orthorhombic Ti$_{3}$Sn by r²SCAN+rVV10 => intermediate principal plasma energy normalized to the largest 0.79, solar absorption efficiency of a flat surface 45 %, light transmittance τ$_{v}$ of a layer of thickness 10 nm under daylight illumination 25 %, Q$_{LSP}$ (−ε′/ε″) at 633 nm 0.00, spectral reflectance at 633 nm 50 %, polarization-dependent reflectance difference (633 nm) 4 points
MgPd2Sn2 (Pmmn) by DFT (r2SCAN) => intermediate principal plasma energy normalized to the largest 0.97, solar absorption efficiency of a flat surface 35 %, light transmittance τ$_{v}$ of a layer of thickness 10 nm under daylight illumination 28 %, Q$_{LSP}$ (−ε′/ε″) at 633 nm 0.46, spectral reflectance at 633 nm 65 %, polarization-dependent reflectance difference (633 nm) 10 points
orthorhombic Cd9 La11 Ru4 (Cmmm, #65) by DFT (r2SCAN) => intermediate principal plasma energy normalized to the largest 0.73, solar absorption efficiency of a flat surface 40 %, light transmittance τ$_{v}$ of a layer of thickness 10 nm under daylight illumination 25 %, Q$_{LSP}$ (−ε′/ε″) at 633 nm 0.19, spectral reflectance at 633 nm 58 %, polarization-dependent reflectance difference (633 nm) 5 points
Hf$_{2}$InC MAX phase (P6$_{3}$/mmc, #194) by r²SCAN+rVV10 => intermediate principal plasma energy normalized to the largest 1, solar absorption efficiency of a flat surface 48 %, light transmittance τ$_{v}$ of a layer of thickness 200 nm under daylight illumination 0.00 %, Q$_{LSP}$ (−ε′/ε″) at 555 nm 0.00, spectral reflectance at 555 nm 48 %, polarization-dependent reflectance difference (555 nm) 3 points
tetragonal Sc4 Zn1 (I4/mmm, #139) by DFT (r2SCAN) => intermediate principal plasma energy normalized to the largest 1, solar absorption efficiency of a flat surface 46 %, light transmittance τ$_{v}$ of a layer of thickness 10 nm under daylight illumination 34 %, Q$_{LSP}$ (−ε′/ε″) at 633 nm 0.01, spectral reflectance at 633 nm 47 %, polarization-dependent reflectance difference (633 nm) 4 points
LaNi2Si (R-3m) by DFT (r2SCAN) => intermediate principal plasma energy normalized to the largest 1, solar absorption efficiency of a flat surface 40 %, light transmittance τ$_{v}$ of a layer of thickness 10 nm under daylight illumination 33 %, Q$_{LSP}$ (−ε′/ε″) at 633 nm 0.44, spectral reflectance at 633 nm 60 %, polarization-dependent reflectance difference (633 nm) 10 points
Ta3B2 (P4/mbm) by r²SCAN+rVV10 => intermediate principal plasma energy normalized to the largest 0.78, solar absorption efficiency of a flat surface 44 %, light transmittance τ$_{v}$ of a layer of thickness 10 nm under daylight illumination 21 %, Q$_{LSP}$ (−ε′/ε″) at 1550 nm 0.23, spectral reflectance at 1550 nm 67 %, polarization-dependent reflectance difference (1550 nm) 17 points
Mg13Ir3 (R-3c) by DFT (r2SCAN) => intermediate principal plasma energy normalized to the largest 0.96, solar absorption efficiency of a flat surface 36 %, light transmittance τ$_{v}$ of a layer of thickness 10 nm under daylight illumination 29 %, Q$_{LSP}$ (−ε′/ε″) at 633 nm 0.08, spectral reflectance at 633 nm 50 %, polarization-dependent reflectance difference (633 nm) 8 points
cubic N1 Nb3 Zn3 (Fd-3m, #227) by DFT (r2SCAN) => intermediate principal plasma energy normalized to the largest 1, solar absorption efficiency of a flat surface 45 %, light transmittance τ$_{v}$ of a layer of thickness 10 nm under daylight illumination 22 %, Q$_{LSP}$ (−ε′/ε″) at 633 nm 0.00, spectral reflectance at 633 nm 52 %, polarization-dependent reflectance difference (633 nm) 0 points
orthorhombic Al8 Sr3 (Immm, #71) by DFT (r2SCAN) => intermediate principal plasma energy normalized to the largest 0.84, solar absorption efficiency of a flat surface 43 %, light transmittance τ$_{v}$ of a layer of thickness 10 nm under daylight illumination 19 %, Q$_{LSP}$ (−ε′/ε″) at 633 nm 0.00, spectral reflectance at 633 nm 54 %, polarization-dependent reflectance difference (633 nm) 5 points
cubic Au3 Cs1 Te3 (Pm-3n, #223) by DFT (r2SCAN) => intermediate principal plasma energy normalized to the largest 1, solar absorption efficiency of a flat surface 65 %, light transmittance τ$_{v}$ of a layer of thickness 10 nm under daylight illumination 71 %, Q$_{LSP}$ (−ε′/ε″) at 633 nm 0.21, spectral reflectance at 633 nm 40 %, polarization-dependent reflectance difference (633 nm) 0 points
orthorhombic Hf4 N6 U1 (Cmcm, #63) by r²SCAN+rVV10 => intermediate principal plasma energy normalized to the largest 0.62, solar absorption efficiency of a flat surface 56 %, light transmittance τ$_{v}$ of a layer of thickness 10 nm under daylight illumination 72 %, Q$_{LSP}$ (−ε′/ε″) at 633 nm 0.29, spectral reflectance at 633 nm 39 %, polarization-dependent reflectance difference (633 nm) 24 points
InNbS2 (P-6m2) by DFT (r2SCAN) => intermediate principal plasma energy normalized to the largest 1, solar absorption efficiency of a flat surface 56 %, light transmittance τ$_{v}$ of a layer of thickness 200 nm under daylight illumination 0.00 %, Q$_{LSP}$ (−ε′/ε″) at 555 nm 0.00, spectral reflectance at 555 nm 41 %, polarization-dependent reflectance difference (555 nm) 14 points
tetragonal Fe1 Ga2 Mn1 (I4/mmm, #139) by r²SCAN+rVV10 => intermediate principal plasma energy normalized to the largest 0.96, solar absorption efficiency of a flat surface 46 %, light transmittance τ$_{v}$ of a layer of thickness 10 nm under daylight illumination 23 %, Q$_{LSP}$ (−ε′/ε″) at 633 nm 0.00, spectral reflectance at 633 nm 48 %, polarization-dependent reflectance difference (633 nm) 4 points
tetragonal Sn1 Ta2 (I4/mmm, #139) by DFT (r2SCAN) => intermediate principal plasma energy normalized to the largest 0.88, solar absorption efficiency of a flat surface 46 %, Q$_{LSP}$ (−ε′/ε″) at 1550 nm 0.00, spectral reflectance at 1550 nm 57 %, polarization-dependent reflectance difference (1550 nm) 12 points
orthorhombic Au3 Bi1 Sr2 (Fmmm, #69) by DFT (r2SCAN) => intermediate principal plasma energy normalized to the largest 0.97, solar absorption efficiency of a flat surface 49 %, light transmittance τ$_{v}$ of a layer of thickness 10 nm under daylight illumination 38 %, Q$_{LSP}$ (−ε′/ε″) at 633 nm 0.23, spectral reflectance at 633 nm 52 %, polarization-dependent reflectance difference (633 nm) 24 points